Simulation summary

Compound  Space group  Case  Method  Bulk modulus B0 [GPa]  measured
Ni3SnIn2  P-6m2, #187  -  MACE-MPA-0 (machine-learned potential)  95  -
tungsten  -  -  DFT-LDA  341  bulk modulus 311 GPa (bcc, single crystal, 300 K, adiabatic)
MgZnSe2  P3m1, #156  -  DFT-LDA  60  -
Al3N2P  P3m1  -  GGA-PBEsol  128  -
Li2CuSb  F-43m, #216  -  GGA-PBEsol  59  -
AlSb  F-43m  at 6 GPa  DFT-LDA  81  AlSb (sphalerite, F-43m) at ambient pressure: bulk modulus 59.3 GPa (300 K, from elastic constants, ultrasonic wave propagation)
rock salt rubidium iodide  Fm-3m, #225  -  GGA-PBEsol  11  bulk modulus 11.08 GPa (NaCl structure, 298 K, from single-crystal elastic constants)
Cu4ICl3  P-43m, #215  -  PET-OMAD-S (machine-learned potential)  57  -